Computed values

Task: estimate the LDA result for LaMnAu2 (P4/mmm).
Answer: density of states within about 0.2 eV of the Fermi energy 0.675 states/eV per atom, ⟨v_F⟩ 4.299 10⁵ m/s, spin polarisation in the vicinity of the Fermi level -25.76 % and maximum local spin moment 3.832 Bohr magnetons

Task: estimate the PBEsol result for a 2D form of FeVSe2Te2 (with the lattice vectors of FeVS2Te2) (remark: doubtful).
Answer: density of states within about 0.2 eV of the Fermi energy 0.401 states/eV per atom

Q: What does TPSS give for Fe2PdPt3Ni2 (Pmmm, no. 47)?
A: The density of states within about 0.2 eV of the Fermi energy is 0.807 states/eV per atom, the spin polarisation in the vicinity of the Fermi level is -54.35 % and the maximum local spin moment is 3.171 Bohr magnetons.

Q: What does PBE give for Al4As3 (R-3m, no. 166)?
A: The density of states within about 0.2 eV of the Fermi energy is 0.298 states/eV per atom.

Task: estimate the PBE result for RuCoCuAl3 (Amm2) (+1.2% uniaxial strain along [100]).
Answer: density of states within about 0.2 eV of the Fermi energy 0.443 states/eV per atom, spin polarisation in the vicinity of the Fermi level -9.77 %, maximum local spin moment 0.489 Bohr magnetons, energy relative to the unstrained structure 0.732 meV/atom and uniaxial stress (+ tensile, − compressive) 1.685 GPa

Q: What does PBEsol give for Ba3Al2Si2 (Immm, no. 71) ((010) in-plane biaxial strain of +3%)?
A: The density of states within about 0.2 eV of the Fermi energy is 0.489 states/eV per atom, the energy relative to the unstrained structure is 12.59 meV/atom and the average in-plane stress (σ_xx + σ_yy)/2 (tensile > 0) is 2.202 GPa.

Q: What does PBE give for RhCuAl (Imma, no. 74) (at a pressure of 12 GPa)?
A: The density of states within about 0.2 eV of the Fermi energy is 0.443 states/eV per atom.

Task: estimate the rSCAN result for Ir2Ni (P-3m1, no. 164).
Answer: density of states within about 0.2 eV of the Fermi energy 1.203 states/eV per atom and ⟨v_F⟩ 4.231 10⁵ m/s

Q: What does PBE+D3(BJ) give for NbMo2S3Se3 (P3m1, no. 156) ((0001) in-plane biaxial strain of +2.25%)?
A: The density of states within about 0.2 eV of the Fermi energy is 0.302 states/eV per atom.

Q: What does rev-vdW-DF2 give for CsCl-type ScAl (with the lattice vectors of ScPt)?
A: The density of states within about 0.2 eV of the Fermi energy is 0.364 states/eV per atom, the Hill shear modulus is 51.90 GPa, the E_Hill is 133.5 GPa, the elastic stiffness constant C11 is 123.4 GPa, the elastic stiffness constant C12 is 94.50 GPa and the elastic stiffness constant C44 is 112.8 GPa.

Task: estimate the PBEsol result for AgIn2 (P-3m1, no. 164).
Answer: density of states within about 0.2 eV of the Fermi energy 0.311 states/eV per atom and ⟨v_F⟩ 10.82 10⁵ m/s

Q: What does r²SCAN give for BaCaPb2O6 (P4/mmm, no. 123) (remark: doubtful)?
A: The density of states within about 0.2 eV of the Fermi energy is 0.043 states/eV per atom.

Task: estimate the PBE result for MgAl2CGe (P3m1, no. 156) ([0001] axis strained uniaxially by -1.2%).
Answer: density of states within about 0.2 eV of the Fermi energy 0.187 states/eV per atom, energy relative to the unstrained structure 0.659 meV/atom and uniaxial stress (+ tensile, − compressive) -1.183 GPa

Task: estimate the MS2 result for Ti2TaVSi4 (Pmmm, no. 47) ([010] axis strained uniaxially by -0.75%).
Answer: density of states within about 0.2 eV of the Fermi energy 0.506 states/eV per atom

Task: estimate the SCAN result for HfV2Nb2N5 (I4mm).
Answer: density of states within about 0.2 eV of the Fermi energy 0.538 states/eV per atom

Q: What does r²SCAN give for Ni3Au3Sn2 (R-3m, no. 166) ((10-10) in-plane biaxial strain of +3%)?
A: The density of states within about 0.2 eV of the Fermi energy is 0.435 states/eV per atom, the energy relative to the unstrained structure is 6.381 meV/atom and the average in-plane stress (σ_xx + σ_yy)/2 (tensile > 0) is 2.745 GPa.

Q: What does SCAN give for HfNbWC3 (P3m1, no. 156) (with the lattice vectors of TaNbWC3)?
A: The density of states within about 0.2 eV of the Fermi energy is 0.327 states/eV per atom.

Q: What does PBE give for Hf2CN (R-3m)?
A: The density of states within about 0.2 eV of the Fermi energy is 0.226 states/eV per atom and the ⟨v_F⟩ is 8.951 10⁵ m/s.

Q: What does PBEsol give for MoWB8 (C2/m, no. 12) (+2.4% strain along [001], no Poisson relaxation)?
A: The density of states within about 0.2 eV of the Fermi energy is 0.102 states/eV per atom, the energy relative to the unstrained structure is 10.44 meV/atom and the uniaxial stress (+ tensile, − compressive) is 16.26 GPa.

Q: What does LDA give for DyY (P-6m2, no. 187)?
A: The density of states within about 0.2 eV of the Fermi energy is 5.871 states/eV per atom, the ⟨v_F⟩ is 0.775 10⁵ m/s, the spin polarisation in the vicinity of the Fermi level is -73.37 % and the maximum local spin moment is 4.603 Bohr magnetons.

Q: What does PBEsol give for a 2D form of Mo2ReS5Se (remark: doubtful)?
A: The density of states within about 0.2 eV of the Fermi energy is 0.447 states/eV per atom.

Q: What does PBEsol give for PtPdSi2 (P21/m, no. 11) (+2.4% strain along [001], no Poisson relaxation)?
A: The density of states within about 0.2 eV of the Fermi energy is 0.274 states/eV per atom, the energy relative to the unstrained structure is 6.947 meV/atom and the uniaxial stress (+ tensile, − compressive) is 6.109 GPa.

Q: What does optB88-vdW give for NbWS2Se2 (P-6m2, no. 187) ([11-20] axis strained uniaxially by +1.5%)?
A: The density of states within about 0.2 eV of the Fermi energy is 0.462 states/eV per atom.

In experiments on Fe (Im-3m), the shear modulus is 82 GPa (α bcc), the Young's modulus is 200 GPa (α) and the C11 is 237 GPa (α, bcc, single crystal, 298 K).
Task: estimate the PBEsol result for bcc iron (Im-3m, no. 229).
Answer: density of states within about 0.2 eV of the Fermi energy 0.938 states/eV per atom, ⟨v_F⟩ 4.179 10⁵ m/s, spin polarisation in the vicinity of the Fermi level 45.52 %, Hill shear modulus 106.2 GPa, E_Hill 275.9 GPa and elastic stiffness constant C11 331.8 GPa